{"formula": "ordered CuBr0.5Cl0.5", "sg": "Cm", "xc": "PET-OMAD-S (machine-learned potential)", "ΔH_mix relative to CuCl (P63mc) and CuBr (P63mc) [meV per atom]": 2.664}